orthorhombic chromium(III) borate in Pnma, No. 62 by HSE06 => calculated band gap E_g 4.01 eV
triclinic ordered Ta0.5Nb0.5S3(001) slab in P-1, No. 2, against: TiO2 by r²SCAN+rVV10 => E_vac − E_VBM (semilocal DFT) 4.94 eV, semilocal EA 4.55 eV